DFT results

ReRb2Cl6(111) surface [Fm-3m, No. 225], 11.5 Å thick film | DFT (PBEsol) (remark: not the ground state) | ionization potential: 5.19 eV
CaAuBiSe3 [P21/m], (001) surface, 9.5 Å film | DFT (PBEsol) | ionization potential: 5.17 eV
BiGaO3 [Pmc21], (010) surface, 5.9 Å film | r2SCAN+rVV10 | ionization potential: 5.39 eV
Zn2PbCs2S4(010) surface [C2/m, No. 12], 4.0 Å thick film | HSE03+SOC | ionization potential: 4.85 eV